First-principles data

At the r2SCAN level, Y$_2$Ge (space group P$\bar{6}$2m) shows a shear modulus of 44 GPa and a Young's modulus of 108 GPa.
At the r2SCAN level, Zr$_5$Sn$_3$S (space group P6$_3$/mcm) shows a shear modulus of 76 GPa and a Young's modulus of 188 GPa.
At the r2SCAN level, Nb$_6$AuIn (space group P4/mmm) shows a shear modulus of 54 GPa and a Young's modulus of 145 GPa.
According to r²SCAN+rVV10, Sn$_2$GeSi (space group I$\bar{4}$2d) has a shear modulus of 39 GPa and a Young's modulus of 97 GPa.